Computed values

| compound | space group | case | method | remark | result |
|---|---|---|---|---|---|
| pristine bixbyite Y2O3(111) | - | etch step *OH + *OH → *O + H2O(g) (H2O forming from OH and a neighbouring OH; once the site has reacted with 2 HBr), simulation box with 1.94 nm² in-plane area | r2SCAN+rVV10 | the initial surface may have a lower form; the saddle may be that of another motion | zero-point correction to the activation barrier 0.01 eV |
| Ta diffusion along the Σ7(321)[-111] STGB in fcc Rh | - | - | DFT-PBEsol | the same calculation in r2SCAN missed its lab check | energy of substitutional Ta relative to the lowest-energy Ta configuration there 0.00 eV; relative stability of the Ta_Rh–V_Rh pair (energy above the most stable Ta state there) 1.03 eV |
| polar orthorhombic (Pca21) HfO2 with C on 1.56% of the anion sites and compensating vacancies on 1.56% of the O sites | - | stress-free, Hf32CO62 cell, uniform polarization reversal through the tetragonal structure | DFT (LDA) | not checked against measurements | activation barrier for ferroelectric switching 43.5 meV per formula unit; end-point energy difference of the switching path (final minus initial) at fixed dopant arrangement 0.0 meV per formula unit; half of the polarisation reversal 2P_s along the c-axis 50.5 μC cm⁻² |
| silanol-terminated SiO2(101) in the α-cristobalite structure, αOH = 4.9 OH/nm² (single silanols only) | - | reaction O-V(NEtMe)3* → O-V(NEtMe)(NMeCHMe)* + HNEtMe (hydrogen transfer between ligands; following O-H* + V(NEtMe)4 → O-V(NEtMe)3* + HNEtMe; the grafted V is bonded to one O of the surface), slab model with a 1.63 nm² lateral cell | transition-state theory on ωB97M-V//r2SCAN+rVV10 | not checked against measurements | log10 of the rate coefficient for crossing the barrier, in s⁻¹, at 100 °C -10.0; log10 of the rate coefficient for crossing the barrier, in s⁻¹, at 200 °C -5.3; log10 of the rate coefficient for crossing the barrier, in s⁻¹, at 300 °C -2.1; log10 of the rate coefficient for crossing the barrier, in s⁻¹, at 400 °C 0.1 |
| β-gallia | C2/m | vanadium dopant on a gallium site, charge 0, spin 1, on the Ga site with 6 O at a mean 2.00 Å, about Cs symmetry, nucleus: Ga with 4 O at 1.83 to 1.86 Å, 3.43 Å from the atom with the most spin, mean of 2 alike | DFT-HSE06 | - | ⁶⁹Ga nuclear quadrupole coupling eQV_zz/h 15.1 MHz; η_EFG 0.75; spin-up minus spin-down electron count in the atom's Voronoi cell 0.001 electrons; integrated s spin density inside the atomic PAW sphere 0.001 electrons; l = 1 component of the spin population in the atom's PAW sphere 0.001 electrons |
| one N2 molecule on a free-standing h-BN sheet one atomic layer thick with a hole made by removing one N atom and its three nearest neighbours, its 6 edge atoms each bearing a single H | - | - | r2SCAN+rVV10 | - | ZPE correction to the energy of the transition state for passing through, relative to the free gas 0.054 eV |
| the gas-phase abstraction Rh(Me-amd)(CO)2 + Br → Rh(CH3NC(CH2)NCH3)(CO)2 + HBr | - | Me-amd: N,N'-dimethylacetamidinate | ωB97X-D3(BJ) | - | C–H bond distance (reacting bond, first reactant) 1.10 Å; BO_Mayer(C–H) of the reacting bond in reactant 1 0.94; Hirshfeld stockholder charge of the first reactant's rhodium atom 0.22 e; partial charge on the reacting carbon atom of the first reactant (Hirshfeld) -0.10 e |
| amorphous InGaZnO_x (In/Ga/Zn molar ratio 1/4/1) | - | H atom (neighbours Ga at 1.57 Å (which has 3 O), Zn at 2.23 Å (2 O); nearest O at 2.60 and 2.63 Å) at an O vacancy holding one H (charge -1; as H on metal; the missing O was bonded to 2 Ga and 1 Zn; nearest metals Zn at 1.6 Å, Ga at 1.7 Å, Ga at 1.9 Å, Ga at 3.2 Å and Ga at 3.2 Å) | DFT-r2SCAN | such values missed their lab check, which had only other elements; a learned potential made the glass; metals trap two of the electrons, and in HSE06 such forms are almost never as stable as charge +1 | ²H C_Q 0.071 MHz; quadrupolar asymmetry 0.08 |
| OH-terminated amorphous Al2O3 (7.2 OH nm⁻²) | - | N atom (in C12H31MoN4; bonded to C and Mo; one of 2 alike) of reacted Mo(NtBu)2(NMe2)2 (turned into C12H31MoN4 (with H from the slab, on O)), coverage 0.45 × 10¹⁴ cm⁻² | r2SCAN ΔSCF on r2SCAN+rVV10 geometries | its lab check passed, but had no case like this; one small patch, and a learned potential made the glass; the surface is metastable, as it has a lower form; other products may be lower | N 1s core-level binding energy (CLBE, from the surface's pre-adsorption vacuum level, aligned to one measured peak) 402.75 eV |
| near-interface V_O plus N for SiO2 on Si(001) (interface model 3) | - | distance from interface 1 into the Si: 0.3 Å | DFT-HSE06 | one site in one model; its depth differs with its charge | net magnetic moment (spin only) in charge state +1 0.00 μB; shortest interatomic distance from the N atom to a bonded neighbour, Si, charge state +1 1.708 Å; IAO charge on the nitrogen atom (q = +1) -1.09 e |
| amorphous oxide of Ga and Zn in the atomic ratio 1:2 | - | Zn atom (bonded to 4 O at 1.90 to 2.09 Å), melt-quench model no. 7, without defects | HSE06 on r2SCAN geometries | such values missed their lab check; a learned potential made the glass | ⁶⁷Zn NQCC (C_Q) 36.8 MHz |
| zinc-blende GaP | F-43m | S on P's site, in its lowest form at each charge | DFT-r2SCAN | not checked against measurements | principal value of the isotropic elastic dipole tensor, P, for q = +1 and EF = E_VBM (positive = expansive) 1.3 eV |